First-principles data

Q: What does r2SCAN for the defects, against the other code's G0W0 band edges give for monoclinic sodium cuprate(III) (C2/m, no. 12)?
A: The p-type doping limit above G0W0's valence-band top is -0.05 eV and the n-type doping limit below G0W0's conduction-band bottom is -0.87 eV.